Simulation summary

tetragonal La₂Au₃GaAl₄ (space group P-4m2, #115); HSE06; density of states within about 0.4 eV of the Fermi level: 0.345 states/eV per atom
CoAu2CuSn4 (space group P2/m), Cd substituting for Cu, 1 in 4; PBEsol; density of states within about 0.4 eV of the Fermi level: 0.503 states/eV per atom
TiMo6Al (space group C2/m), neutral O interstitial, 24-atom cell; HSE06; density of states within about 0.4 eV of the Fermi level: 0.496 states/eV per atom
Sr3InO (space group Pmma); SOGGA; density of states within about 0.4 eV of the Fermi level: 0.561 states/eV per atom
trigonal In₅GaTe₄Se₂ (space group P3m1, #156), Si substitutional on In (site 4 of 5), 1/15 substitution; rev-vdW-DF2; density of states within about 0.4 eV of the Fermi level: 0.403 states/eV per atom
orthorhombic VMo₂TaS₈ (space group Pmm2, #25), Nb substitutional on Mo (site 2 of 2), 1/4 substitution; r2SCAN; density of states within about 0.4 eV of the Fermi level: 0.504 states/eV per atom
tetragonal TaW₂Mo₂Si₁₀ (space group I4/mmm, #139), Sb substitutional on Si (next to 1 Mo, 5 Si and 4 W), 5% Sb doping; vdW-DF3-opt1; density of states within about 0.4 eV of the Fermi level: 0.188 states/eV per atom
CaAu6Ge2 (space group P4/mmm), neutral Au vacancy (14-fold site), 36-atom cell; r2SCAN; density of states within about 0.4 eV of the Fermi level: 0.306 states/eV per atom
tetragonal Ru₂PtNiAl₄ (space group P4mm, #99), Mn substitutional on Ru (14-fold site), 1/8 substitution; HSE06 (remark: doubtful); density of states within about 0.4 eV of the Fermi level: 0.251 states/eV per atom; net spin moment of the cell: 4.084 μB
β-MoGe2 (space group I4/mmm), Pb substituting for Mo, 6.25% Pb; LDA; density of states within about 0.4 eV of the Fermi level: 0.298 states/eV per atom
trigonal nickel monoaluminide (space group P-3m1, #164), Ga substitutional on Al (next to 9 Al and 3 Ni), 1/27 substitution; r2SCAN; density of states within about 0.4 eV of the Fermi level: 0.704 states/eV per atom
trigonal BaSr₂V₃O₉ (space group P-3m1, #164); r2SCAN+D3(BJ) (remark: doubtful: the cells may be in different spin or electronic states, so their differences needn't come from the stated change); density of states within about 0.4 eV of the Fermi level: 0.359 states/eV per atom
hexagonal Eu₅Bi₃ (space group P6₃/mcm, #193), K substitutional on Eu (8-fold site), 1/20 substitution; PBEsol; density of states within about 0.4 eV of the Fermi level: 3.977 states/eV per atom; spin polarisation near the Fermi level: 98.55 %; net spin moment of the cell: 136 μB; largest spin moment on one atom: 7.001 μB
rhombohedral Pt₃Cu₄ (space group R3, #146), Zn substitutional on Pt, 16.7% Zn doping; r2SCAN; density of states within about 0.4 eV of the Fermi level: 0.400 states/eV per atom
monoclinic Cu₂SbTe₃ (space group Cc, #9); mBEEF; density of states within about 0.4 eV of the Fermi level: 0.500 states/eV per atom
cubic TaIrCo₄ (space group F-43m, #216), neutral Ta vacancy, periodic cell with 24 atoms; PBEsol; density of states within about 0.4 eV of the Fermi level: 1.289 states/eV per atom; spin polarisation near the Fermi level: -52.21 %; net spin moment of the cell: 24.59 μB; largest spin moment on one atom: 1.550 μB
hexagonal BaSrAu₄ (space group P6/mmm, #191); rMS-RPBEl; density of states within about 0.4 eV of the Fermi level: 0.351 states/eV per atom
Ta3AlC2 (space group P63/mmc); r2SCAN+SOC; density of states within about 0.4 eV of the Fermi level: 0.172 states/eV per atom
LaNb2Ni9 (space group C2/m); HSE12s; density of states within about 0.4 eV of the Fermi level: 0.743 states/eV per atom
TaWCN (space group P-6m2), neutral Ta vacancy, 32-atom cell; r2SCAN; density of states within about 0.4 eV of the Fermi level: 0.208 states/eV per atom
ZrNiSi (space group P4/nmm), Pt substituting for Ni, 1 in 8; r2SCAN; density of states within about 0.4 eV of the Fermi level: 0.556 states/eV per atom
Ta6SnPb (space group F4132); HSE06; density of states within about 0.4 eV of the Fermi level: 0.733 states/eV per atom
Mg6TlIn3Ga6 (space group C2); PBEsol; density of states within about 0.4 eV of the Fermi level: 0.391 states/eV per atom; energy of mixing from Mg3In2Ga3 and Mg3Tl2Ga3 in the Immm structure: 2.061 meV/atom
indium(III) antimonide-IV (space group Cmcm, #63), Co substitutional on In (site 1 of 2), 1/12 substitution; vdW-DF2; density of states within about 0.4 eV of the Fermi level: 0.470 states/eV per atom
CsCl-type LiPb, neutral Pb-on-Li antisite defect, periodic cell with 32 atoms; MS0; density of states within about 0.4 eV of the Fermi level: 0.328 states/eV per atom
Mg4Au3Bi (space group R-3m), neutral C interstitial, 32-atom cell; vdW-DF2; density of states within about 0.4 eV of the Fermi level: 0.271 states/eV per atom
trigonal AlB₂N₂P (space group P3m1, #156), Si substitutional on N (site 2 of 4), 25% Si doping; HSE06; density of states within about 0.4 eV of the Fermi level: 0.095 states/eV per atom
monoclinic Pt₆Cu₅Al (space group C2/m, #12), Zn substitutional on Cu (site 3 of 3), 1/15 substitution; mBEEF; density of states within about 0.4 eV of the Fermi level: 0.559 states/eV per atom
hexagonal ZrIrSn (space group P-62c, #190), Mn substitutional on Ir (10-fold site), 1/12 substitution; r2SCAN; density of states within about 0.4 eV of the Fermi level: 0.389 states/eV per atom
cubic V₂MnNi₃Ga₂ (space group Pn-3m, #224); r2SCAN; density of states within about 0.4 eV of the Fermi level: 0.775 states/eV per atom
trigonal MnFe₄Co (space group P3m1, #156), neutral Mn-on-Co antisite defect, periodic cell with 54 atoms; r2SCAN; density of states within about 0.4 eV of the Fermi level: 1.262 states/eV per atom
triclinic Pt₂Pd₁₃ (space group P-1, #2), neutral Pd vacancy (site 1 of 7), periodic cell with 30 atoms; HSE06; density of states within about 0.4 eV of the Fermi level: 1.245 states/eV per atom